Crystal; Method; Remark; Edge-diffusion jump rate per path along the base of the step at 25 °C [s⁻¹]; Edge-diffusion jump rate per path along the base of the step at 100 °C [s⁻¹]; Edge-diffusion jump rate per path along the base of the step at 250 °C [s⁻¹]; Edge-diffusion jump rate per path along the base of the step at 400 °C [s⁻¹]
single Rh adatom at an Ag-substituted A-type step of Rh(111), with every second edge atom replaced by Ag; transition-state theory on PBEsol; "the same calculation in r2SCAN+rVV10 missed its lab check on barriers; the adatom is metastable, as it's lower once it enters or rearranges the surface; the added element's arrangement is assumed"; 0.12; 63; 77000; 4e+06
single Cu adatom at a B-type step on Cu(111) with 50% Ru in the edge row, at every other site; transition-state theory on PBEsol; "the same calculation in r2SCAN+rVV10 missed its lab check on barriers; the added element's arrangement is assumed"; 480000; 1.1e+07; 3.7e+08; 2.7e+09
a single Ni adatom at an A step (with a square microfacet) of Ru(0001); transition-state theory on RPBE with PBEsol's prefactor; the same calculation in r2SCAN+rVV10 missed its lab check on barriers; 18; 3800; 1.7e+06; 5.1e+07
single Mo adatom at a close-packed step on Mo(110); transition-state theory on r2SCAN+rVV10; "this method missed its lab check on barriers; the slab's magnetism may be an artefact"; 24; 4000; 1.4e+06; 3.5e+07
single Ir adatom at a B-type step on Ir(111) with 50% Zn in the edge row, at every other site; transition-state theory on r2SCAN+rVV10; "this method missed its lab check on barriers; the adatom is metastable, as it's lower once it enters or rearranges the surface; the added element's arrangement is assumed"; 1.1; 300; 190000; 6.7e+06
a single Al adatom at an A step (with a square microfacet) of Pt(111); transition-state theory on RPBE with PBEsol's prefactor; the same calculation in r2SCAN+rVV10 missed its lab check on barriers; 1.3; 480; 400000; 1.7e+07
single Al adatom at a triangular-microfacet step edge (B step) on the (0001) face of Co; transition-state theory on r2SCAN+rVV10 with RPBE's prefactor; this method missed its lab check on barriers; 2.6e+09; 1.1e+10; 5.7e+10; 1.4e+11